Crystal & Space group & Theory & Calculated band gap [eV] \\
\hline
Zn2Cd2S3Se & Cm & HSE06@PBE & 2.1 \\